BEEF-vdW predicts that ZrTe2 (R-3m) (+0.5% biaxial strain in the (0001) plane) (remark: without LO-TO splitting) has a top zone-centre optical mode of 201 cm-1.

PET-MAD-S 1.6 (machine-learned potential) predicts that TiRh<sub>7</sub> (No. 225) ((001) biaxial strain, ε = +2%) (remark: without LO-TO splitting) has a top zone-centre optical mode of 240 cm-1.

CHGNet 0.3.0 (machine-learned potential) gives Cu<sub>2</sub>HgSiS<sub>4</sub> (No. 7) (sheared by +4.5% between the [001] and [010] axes) (remark: without LO-TO splitting) a top zone-centre optical mode of 379 cm-1.

DFT (PBEsol) gives Sc<sub>4</sub>Ru<sub>3</sub>In (No. 123) (remark: without LO-TO splitting) a top zone-centre optical mode of 299 cm-1.